First-principles data

Formula  Space group  Theory  DOS within ~0.4 eV of E<sub>F</sub> [states/eV per atom]
tetragonal BiAsSe<sub>4</sub>  I4<sub>1</sub>/a  PBE  0.595